At the DFT-PBEsol level, LaCo2NiB2 in Cmmm shows a formation energy per atom of -0.4 eV atom⁻¹. At the r²SCAN+rVV10 level, tetragonal Li4CuCl5 (lithium copper chloride) in I4/mmm shows a formation energy per atom of -1.8 eV atom⁻¹. At the DFT-r2SCAN level, hexagonal KLiO (potassium lithium oxide) in P63/mmc shows a formation energy per atom of -1.5 eV atom⁻¹. According to DFT-r2SCAN, cubic intermetallic LiMgPdCu in F-43m has a formation energy per atom of -0.3 eV atom⁻¹. At the r²SCAN+rVV10 level, AgHgVO4 in C2 shows a formation energy per atom of -1.5 eV atom⁻¹. At the r²SCAN+rVV10 level, tetragonal CsCuF4 (cesium copper fluoride) in I4/mcm shows a formation energy per atom of -2.2 eV atom⁻¹. At the DFT-r2SCAN level, AgBe2AlS4 in R3m shows a formation energy per atom of -1.0 eV atom⁻¹. At the r²SCAN+rVV10 level, orthorhombic PbBr2 (plumbous bromide) in Pnnm shows a formation energy per atom of -1.0 eV atom⁻¹. In the lab, PbBr2 (Pnma) shows a formation enthalpy of -66 kcal/mol (298 K). At the r²SCAN+D4 level, monoclinic NbVO5 (niobium vanadium oxide) in P21/m shows a formation energy per atom of -2.7 eV atom⁻¹. At the DFT-r2SCAN level, cubic MoSi (molybdenum silicide) in P213 shows a formation energy per atom of -0.3 eV atom⁻¹. According to DFT-r2SCAN, hexagonal LiMgBO3 (lithium magnesium borate) in P63/m has a formation energy per atom of -2.7 eV atom⁻¹. At the DFT-r2SCAN level, tetragonal AgCuI2 (silver copper iodide) in P-4m2 shows a formation energy per atom of -0.2 eV atom⁻¹. According to r²SCAN+rVV10, Ba3AsBr3 in Pmmm has a formation energy per atom of -2.1 eV atom⁻¹. At the DFT-r2SCAN level, wurtzite beryllium monoxide in P63mc shows a formation energy per atom of -3.0 eV atom⁻¹. As measured, it has a formation enthalpy of -610 kJ/mol (298 K). According to r²SCAN+D4, PtHf2N2I4 in C2/m has a formation energy per atom of -1.2 eV atom⁻¹. According to DFT-r2SCAN, cubic intermetallic Li2ZrTl in Fm-3m has a formation energy per atom of 0.0 eV atom⁻¹.